DFT results

ZrWNbC$_{3}$ (#156) by DFT (PBEsol) → density of states N(E) averaged over approximately E$_{F}$ ± 0.2 eV 0.349 states/eV per atom
AuSe$_{2}$Br$_{6}$ (#2) by r²SCAN+D3(BJ) → E$_{form}$ -0.31 eV/atom